DFT results

We ran HSE06 on the (N_O–N_O) defect complex in zircon-type ZrSiO4 (q = +1, S = 1/2, approximately C1 symmetry) (remark: a lower, rearranged state exists) and found that its sum of N atomic spin populations is 0.84 electrons, its sum of O atomic spin populations is 0.09 electrons, its sum of Si atomic spin populations is 0.04 electrons and its sum of Zr atomic spin populations is 0.04 electrons.